First-principles data

[PBEsol] ScTl2InCl6 in R3: Debye temperature Θ_D from the average sound velocity = 104.9 K
[PBEsol] MgTiGa2 in P4/mmm: Debye temperature Θ_D from the average sound velocity = 454.4 K
[r²SCAN] In2BiSe in R-3m: Debye temperature Θ_D from the average sound velocity = 162.1 K
[PBEsol] PbBiF5 in C2/c: Debye temperature Θ_D from the average sound velocity = 195.9 K
[PBEsol] ordered Mg0.8Zn0.2O in I4/m: Debye temperature Θ_D from the average sound velocity = 797.6 K
[PBEsol] K2ZnGeO4 in I-4: Debye temperature Θ_D from the average sound velocity = 341.8 K
[PBEsol] BaHN in I4mm: Debye temperature Θ_D from the average sound velocity = 256.7 K
[PBEsol] Ta2Nb in I4/mmm: Debye temperature Θ_D from the average sound velocity = 261.4 K
[PBEsol] Zr6ScGa2O3 in C2/m: Debye temperature Θ_D from the average sound velocity = 356.7 K
[HSE06] WGa2 in Cmcm: Debye temperature Θ_D from the average sound velocity = 419.5 K
[PBEsol] Pd2NiSn in P4/mmm: Debye temperature Θ_D from the average sound velocity = 350.3 K
[PBEsol] Mo2ZnC in P-6m2: Debye temperature Θ_D from the average sound velocity = 512.7 K
[PBEsol] CuAu-ordered CuInS2 in P-4m2: Debye temperature Θ_D from the average sound velocity = 283.6 K; vs experiment: CuInS2 (I-42d): Debye temperature = 264 K (bulk)
[SOGGA] Ir2ZnGe in Fm-3m: Debye temperature Θ_D from the average sound velocity = 259.4 K
[PBEsol] ordered TiPtS3.5Te0.5 in Cm: Debye temperature Θ_D from the average sound velocity = 260.9 K
[r²SCAN] cobalt monoselenide (CoSe) in P63/mmc: Debye temperature Θ_D from the average sound velocity = 341.2 K
[PBEsol] Rh3PtAl4 in Pmmm: Debye temperature Θ_D from the average sound velocity = 453.4 K
[PET-OMat-S (machine-learned potential)] ordered Ga0.6Al0.4Bi in C2: Debye temperature Θ_D from the average sound velocity = 182.9 K
[HSE06] YNi2In in R-3m: Debye temperature Θ_D from the average sound velocity = 289.1 K
[PBEsol] CoTe in P63/mmc: Debye temperature Θ_D from the average sound velocity = 327.8 K
[PBEsol] TiTaAgC in R3m: Debye temperature Θ_D from the average sound velocity = 339.1 K
[PBEsol] ordered AlP0.8Sb0.2 in R3m: Debye temperature Θ_D from the average sound velocity = 429.5 K
[PBEsol] CaMgSe2 in P4/mmm: Debye temperature Θ_D from the average sound velocity = 353.1 K
[PBEsol] NbHf3C4 in Pmmm: Debye temperature Θ_D from the average sound velocity = 597.5 K